Simulation summary

At the r2SCAN level, KTl$_3$ (No. 194) shows a solar absorptance of a flat surface of 37 %, a plasmonic quality factor −ε$_1$/ε$_2$ at 800 nm of 0.14, an optical reflectance for 800 nm light of 58 %, a visible light transmittance of a film 10 nm thick of 31 %, a reflectivity difference ΔR between polarisations at λ = 800 nm of 19 points and an intermediate-to-maximum principal plasma frequency ratio of 0.39.
According to r2SCAN+rVV10, Na$_2$CaHg (No. 99) has a solar absorptance of a flat surface of 17 %, a plasmonic quality factor −ε$_1$/ε$_2$ at 555 nm of 2.51, an optical reflectance for 555 nm light of 79 %, a visible light transmittance of a film 10 nm thick of 63 %, a reflectivity difference ΔR between polarisations at λ = 555 nm of 4 points and an intermediate-to-maximum principal plasma frequency ratio of 0.94.
At the r2SCAN level, Y$_2$MgRu$_2$ (No. 139) shows a solar absorptance of a flat surface of 45 %, a plasmonic quality factor −ε$_1$/ε$_2$ at 633 nm of 0.00, an optical reflectance for 633 nm light of 51 %, a visible light transmittance of a film 10 nm thick of 26 %, a reflectivity difference ΔR between polarisations at λ = 633 nm of 10 points and an intermediate-to-maximum principal plasma frequency ratio of 0.99.
At the r2SCAN level, LiTiPt$_2$ (No. 225) shows a solar absorptance of a flat surface of 38 %, a plasmonic quality factor −ε$_1$/ε$_2$ at 633 nm of 0.16, an optical reflectance for 633 nm light of 51 %, a visible light transmittance of a film 10 nm thick of 29 %, a reflectivity difference ΔR between polarisations at λ = 633 nm of 0 points and an intermediate-to-maximum principal plasma frequency ratio of 1.
According to r2SCAN, CuThCl (P-3m1) has a solar absorptance of a flat surface of 61 % and an intermediate-to-maximum principal plasma frequency ratio of 1.
At the r2SCAN level, BaPbSn$_2$ (No. 123) shows a solar absorptance of a flat surface of 21 %, a plasmonic quality factor −ε$_1$/ε$_2$ at 532 nm of 1.50, an optical reflectance for 532 nm light of 78 %, a visible light transmittance of a film 10 nm thick of 22 % and a reflectivity difference ΔR between polarisations at λ = 532 nm of 1 points.
According to r2SCAN, BaPtIn$_2$ (No. 63) has a solar absorptance of a flat surface of 43 %, a plasmonic quality factor −ε$_1$/ε$_2$ at 633 nm of 0.18, an optical reflectance for 633 nm light of 54 %, a visible light transmittance of a film 10 nm thick of 30 % and a reflectivity difference ΔR between polarisations at λ = 633 nm of 6 points.
According to r2SCAN, Ca$_2$Pd$_2$Ge (No. 43) has a solar absorptance of a flat surface of 43 %, a plasmonic quality factor −ε$_1$/ε$_2$ at 633 nm of 0.36, an optical reflectance for 633 nm light of 59 % and a visible light transmittance of a film 10 nm thick of 36 %.
At the r2SCAN level, MgCuAu2 (Fm-3m) shows a solar absorptance of a flat surface of 17 %, a plasmonic quality factor −ε$_1$/ε$_2$ at 633 nm of 2.21, an optical reflectance for 633 nm light of 82 %, a visible light transmittance of a film 10 nm thick of 37 %, a reflectivity difference ΔR between polarisations at λ = 633 nm of 0 points and an intermediate-to-maximum principal plasma frequency ratio of 1.
According to r2SCAN, LiMg$_2$Pt (No. 225) has a solar absorptance of a flat surface of 24 %, a plasmonic quality factor −ε$_1$/ε$_2$ at 633 nm of 1.90, an optical reflectance for 633 nm light of 79 %, a visible light transmittance of a film 10 nm thick of 42 %, a reflectivity difference ΔR between polarisations at λ = 633 nm of 0 points and an avg. imaginary dielectric constant from band-to-band transitions (800–2500 nm) of 27.8.
According to r2SCAN, BaCaCuGa (No. 38) has a solar absorptance of a flat surface of 41 %, a plasmonic quality factor −ε$_1$/ε$_2$ at 555 nm of 0.35, an optical reflectance for 555 nm light of 50 %, a visible light transmittance of a film 10 nm thick of 43 %, a reflectivity difference ΔR between polarisations at λ = 555 nm of 10 points and an intermediate-to-maximum principal plasma frequency ratio of 0.79.
At the r2SCAN level, delta-Pd$_2$Al$_3$ (No. 164) shows a solar absorptance of a flat surface of 43 %, a plasmonic quality factor −ε$_1$/ε$_2$ at 633 nm of 0.06, an optical reflectance for 633 nm light of 54 %, a visible light transmittance of a film 10 nm thick of 32 %, a reflectivity difference ΔR between polarisations at λ = 633 nm of 5 points and an intermediate-to-maximum principal plasma frequency ratio of 1.
At the r2SCAN+rVV10 level, SrCaPt$_2$P$_2$ (No. 164) shows a solar absorptance of a flat surface of 45 %, a plasmonic quality factor −ε$_1$/ε$_2$ at 633 nm of 1.23 and an optical reflectance for 633 nm light of 62 %.
At the r2SCAN level, Sc$_2$In$_6$SnC (No. 166) shows a solar absorptance of a flat surface of 18 %, a plasmonic quality factor −ε$_1$/ε$_2$ at 532 nm of 1.96, an optical reflectance for 532 nm light of 84 %, a visible light transmittance of a film 10 nm thick of 13 % and a reflectivity difference ΔR between polarisations at λ = 532 nm of 6 points.
At the r2SCAN level, Pd$_5$Cd$_4$Si (No. 123) shows a solar absorptance of a flat surface of 32 %, a plasmonic quality factor −ε$_1$/ε$_2$ at 633 nm of 1.00, an optical reflectance for 633 nm light of 68 %, a visible light transmittance of a film 10 nm thick of 41 %, a reflectivity difference ΔR between polarisations at λ = 633 nm of 14 points and an avg. imaginary dielectric constant from band-to-band transitions (800–2500 nm) of 37.7.
According to r2SCAN, KIn2Sn2 (I4/mmm) has a solar absorptance of a flat surface of 41 %, a plasmonic quality factor −ε$_1$/ε$_2$ at 555 nm of 0.00, an optical reflectance for 555 nm light of 42 %, a visible light transmittance of a film 10 nm thick of 28 %, a reflectivity difference ΔR between polarisations at λ = 555 nm of 21 points and an intermediate-to-maximum principal plasma frequency ratio of 1.
According to r2SCAN, SrZnIn (No. 194) has a solar absorptance of a flat surface of 38 %, a plasmonic quality factor −ε$_1$/ε$_2$ at 250 nm of 0.54, an optical reflectance for 250 nm light of 45 %, a visible light transmittance of a film 10 nm thick of 44 % and a reflectivity difference ΔR between polarisations at λ = 250 nm of 31 points.
At the r2SCAN level, CaMgAl (Imma) shows a solar absorptance of a flat surface of 30 %, a plasmonic quality factor −ε$_1$/ε$_2$ at 250 nm of 1.08, an optical reflectance for 250 nm light of 58 %, a visible light transmittance of a film 10 nm thick of 33 % and a reflectivity difference ΔR between polarisations at λ = 250 nm of 3 points.
At the r2SCAN level, Mg$_6$PtAl$_2$ (No. 189) shows a solar absorptance of a flat surface of 22 %, a plasmonic quality factor −ε$_1$/ε$_2$ at 532 nm of 1.19, an optical reflectance for 532 nm light of 77 % and a visible light transmittance of a film 10 nm thick of 16 %.
At the r2SCAN level, BaCuGa$_3$ (No. 107) shows a solar absorptance of a flat surface of 38 %, a plasmonic quality factor −ε$_1$/ε$_2$ at 633 nm of 0.67, an optical reflectance for 633 nm light of 60 % and a visible light transmittance of a film 10 nm thick of 31 %.
According to r2SCAN, PtAlSi (No. 62) has a solar absorptance of a flat surface of 33 %, a plasmonic quality factor −ε$_1$/ε$_2$ at 633 nm of 1.51, an optical reflectance for 633 nm light of 68 % and a visible light transmittance of a film 10 nm thick of 65 %.
At the r2SCAN level, NaPtB (Pbam) shows a solar absorptance of a flat surface of 59 %, a plasmonic quality factor −ε$_1$/ε$_2$ at 633 nm of 0.00, an optical reflectance for 633 nm light of 12 % and a visible light transmittance of a film 10 nm thick of 79 %.